First-principles data

Crystal, Space group, Case, Method, Result
ZrHfN2, P4/mmm, -, GGA-PBEsol, "ρ_calc 10.69 g/cm³; average distance from each atom to its closest neighbor 2.260 Å; lattice parameter a 3.199 Å; unit-cell parameter c 4.520 Å; ⟨dNN⟩ (Hf site, 6-fold coordination) 2.261 Å"
SiC, P-6m2, -1% uniaxial strain along [1-100], rev-vdW-DF2, min. optical phonon freq. at Γ (imag. as negative) 62.62 cm^-1